Calculated properties

compound & space group & functional & K$_0$ [GPa] \\
\hline
monoclinic Zr$_2$TiPd$_4$As$_4$ & Pm, #6 & DFT (r2SCAN) & 135 \\